## a-GaZnO (Ga:Zn = 1:5), Zn atom (bonded to 4 O; 2.98 Å from the defect) at an O vacancy (charge +2; the missing O was bonded to 2 Ga and 1 Zn; nearest metals Ga at 2.1 Å, Zn at 2.6 Å, Zn at 3.0 Å, Ga at 3.3 Å and Zn at 3.4 Å)
LAK on r2SCAN geometries results
remark: such values missed their lab check; a learned potential made the glass; the sign means little, as η is near 1
⁶⁷Zn C_Q: 8.2 MHz